Computed values

At the HSE06 on r²SCAN geometries level, an O atom (neighbours Ga at 1.82 Å (which has 3 O), Zn at 2.00 Å (4 O), In at 2.11 Å (5 O); 2.86 Å from the defect) at an O vacancy holding one H (charge 0; as H on metal; the missing O was bonded to 1 In, 2 Ga and 1 Zn; nearest metals Ga at 1.9 Å, Zn at 2.1 Å, Ga at 2.5 Å, In at 2.7 Å and Ga at 3.3 Å) in amorphous oxide with a metal composition of In:Ga:Zn = 2:3:1 (remark: a learned potential made the glass; it may ionize in a larger cell; this form is never the stable one in HSE06) shows a l = 0 component of the spin population in the atom's PAW augmentation sphere of 0.006 electrons and a p-electron spin moment of the atom within its PAW sphere of 0.034 electrons.

According to LAK on r²SCAN geometries, an O atom (neighbours Zn at 1.94 Å (which has 4 O), Zn at 2.13 Å (4 O), In at 2.17 Å (4 O), In at 2.17 Å (5 O); 5.19 Å from the defect) at an O vacancy (charge +1; the missing O was bonded to 1 In, 1 Ga and 2 Zn; nearest metals Ga at 2.0 Å, In at 2.1 Å, Zn at 2.7 Å, Zn at 2.8 Å and In at 3.3 Å) in low-density a-InGaZnO₄ (ρ = 4.75 g/cm³) (remark: a learned potential made the glass; this form is never the stable one in HSE06) has a l = 0 component of the spin population in the atom's PAW augmentation sphere of 0.007 electrons and a p-electron spin moment of the atom within its PAW sphere of 0.056 electrons.

At the r2SCAN level, a Zn atom (neighbours O at 1.90, 2.02 and 2.27 Å; H at 1.62 Å; nearest metal Ga at 2.82 Å; 1.62 Å from the defect) at an O vacancy with one H 2.4 Å away (charge 0; as H on metal; the missing O was bonded to 1 Ga and 2 Zn; the metals nearest to the vacant site are Zn at 1.6 Å, Ga at 1.8 Å, Ga at 2.7 Å, Zn at 2.9 Å and Zn at 3.4 Å) in amorphous In-Ga-Zn oxide (In:Ga:Zn = 1:3:6) (remark: a learned potential made the glass; this form is never the stable one in HSE06) shows a l = 0 component of the spin population in the atom's PAW augmentation sphere of 0.004 electrons, a p-electron spin moment of the atom within its PAW sphere of 0.004 electrons and a spin-up minus spin-down d occupation in the atom's PAW sphere of 0.002 electrons.